{"compound": "K3TlI4", "space_group": "I4/mmm, #139", "method": "r2SCAN+rVV10", "volume per atom [Å³ per atom]": 42.7}
{"compound": "Li3Rh2PuS6", "space_group": "C2/m, #12", "method": "r2SCAN", "energy above the ground-state hull [meV atom⁻¹]": 32, "atomisation energy per atom [eV per atom]": 4.30, "volumetric mass density [g/cm³]": 5.37, "ΔE_f with SOC [eV per atom]": -1.249}
{"compound": "NiAs2O4", "space_group": "P42/mbc, #135", "method": "r2SCAN+U", "electron effective mass in the ab plane [m_0]": 1.2, "electron effective mass m_e* along the c direction [m_0]": 1.1}
{"compound": "BaVSi2O7", "space_group": "I4/m", "method": "HSE06", "max. abs. magnetic moment per V atom (within atomic spheres) [Bohr magnetons]": 0.69}
{"compound": "NaGdTiO4", "space_group": "Pbcm, #57", "method": "r2SCAN", "electron effective mass m_n* (density of states) [m_0]": 2.2, "effective density of states in the conduction band at room temperature [cm⁻³]": 8.3e+19, "energy distance to the next-lowest conduction band with the same spin orientation [eV]": 0.01, "hole effective mass [m_0]": 6.0, "hole density-of-states effective mass [m_0]": 8.5, "effective density of states in the valence band at room temperature [cm⁻³]": 6.2e+20}
{"compound": "Ni3RhTe8", "space_group": "C2/m", "method": "r2SCAN+rVV10", "interband imaginary permittivity ε″ at 3 eV": 9.0, "interband imaginary permittivity ε″ at 5 eV": 5.5}
{"compound": "YNi4Au3O12", "space_group": "Im-3", "method": "r2SCAN+U", "shortest Ni–O distance [Å]": 1.96, "shortest Au–O distance [Å]": 2.00, "shortest Y–O distance [Å]": 2.53}
{"compound": "Mg8Al3", "space_group": "P-1, #2", "method": "r2SCAN", "remark": "metallic, and in good metals electrons carry most of the heat", "bulk/shear modulus ratio": 2.22, "longitudinal elastic wave velocity (v_l) [km s⁻¹]": 6.16, "shear-wave speed c_s [km s⁻¹]": 3.27, "average elastic wave velocity v_m [km s⁻¹]": 3.65, "Debye temperature (Θ_D) [K]": 393, "κ_ph,min [W/(m·K)]": 0.92}
{"compound": "NiIr5Ga6", "space_group": "P2/m, #10", "method": "r2SCAN", "Bader partial charge averaged over Ni sites [e]": -0.10, "Bader partial charge averaged over Ir sites [e]": -0.95, "Bader partial charge averaged over Ga sites [e]": 0.80}
{"compound": "Mg(AsF6)2", "space_group": "P-1, #2", "method": "HSE06", "computed E_g^dir [eV]": 7.77, "computed band gap with SOC [eV]": 7.74}
{"compound": "K7O2BrCl2", "space_group": "I4/mmm, #139", "method": "r2SCAN+rVV10", "magnitude of C_Q(Br) [MHz]": 9.55, "highest Br NQR frequency [MHz]": 4.78, "electric field gradient V_zz at Cl [×10²¹ V/m²]": -0.98, "Cl-site field-gradient asymmetry parameter": 0.00, "magnitude of C_Q(Cl) [MHz]": 1.93, "highest Cl NQR frequency [MHz]": 0.965}
{"compound": "CsMn2V2O7Cl", "space_group": "Pma2", "method": "r2SCAN+U", "Bader partial charge averaged over Cs sites [e]": 0.91, "Bader partial charge averaged over Mn sites [e]": 1.58, "Bader partial charge averaged over V sites [e]": 2.27, "Bader partial charge averaged over O sites [e]": -1.12, "Bader partial charge averaged over Cl sites [e]": -0.77}
{"compound": "SrAg2SeS", "space_group": "I4cm, #108", "method": "HSE06", "computed energy band gap [eV]": 1.79}
{"compound": "TbCuSb2", "space_group": "P4/nmm, #129", "method": "r2SCAN", "Tb 5d orbital occupancy per atom": 2.3, "centre of gravity of the occupied Tb 5d states with respect to the Fermi energy [eV]": -2.87, "Cu 3d orbital occupancy per atom": 9.8, "centre of gravity of the occupied Cu 3d states with respect to the Fermi energy [eV]": -3.24, "Sb 5s orbital occupancy per atom": 1.6, "centre of gravity of the occupied Sb 5s states with respect to the Fermi energy [eV]": -9.69}
{"compound": "PdPt4Au", "space_group": "P4/mmm", "method": "r2SCAN", "d ln M/d ln V": 10.2, "bulk modulus [GPa]": 227}
{"compound": "K2ReOBr5", "space_group": "I4mm", "method": "r2SCAN+rVV10", "volume per atom [Å³ per atom]": 28.5}